formula & space group & theory & result \\
\hline
Ga1 Mg1 Nd1 & P6̄2m & r2SCAN meta-GGA & hyperbolic bandwidth 0.00 eV; C* value in CIELAB colour space 8; L* value 82; CIE a* -4; yellowness (b*) 7; solar absorptance α_s (flat surface) 41 % \\
F6 Mg2 Sn1 & P3̄1m & r²SCAN+rVV10 & atomic volume 13.3 Å^3/atom \\